| compound | case | method | remark | mean S-In ICOHP (added S bonded to 1 Ga and 1 In) [eV] | mean S-In bond order ICOBI (added S bonded to 1 Ga and 1 In) | mean S-Ga ICOHP (added S bonded to 1 Ga and 1 In) [eV] | mean S-Ga bond order ICOBI (added S bonded to 1 Ga and 1 In) |
|---|---|---|---|---|---|---|---|
| initially bare amorphous InGaZnO4, after replacing 3.4 O per nm² by S | 1.16 nm² cell | r2SCAN+rVV10 | from a provisional projection; one patch of a glass that a learned potential made | -5.36 | 0.90 | -6.88 | 1.01 |